We ran PBEsol ΔSCF on r2SCAN+rVV10 geometries on a surface Ge atom (bonded to 3 Ge, and to Mo of the adsorbate; 0.5 Å below the adsorbate-free surface's top heavy atom) beside the adsorbed product of the step MoO2Cl2 → MoO2Cl* + Cl* on bare Ge(100), with buckled dimers (p(2×2)) (coverage 0.78 per nm²) (remark: its lab check passed, but had no case like this; a 3p hole stands in for the 3d one; the product may have lower forms) and found that its Ge 3d5/2 core ionization energy (relative to the vacuum level of the surface with no adsorbate, calibrated using one experimental peak) is 33.80 eV and its ΔE_B(Ge 3d5/2) relative to the substrate line is -0.02 eV.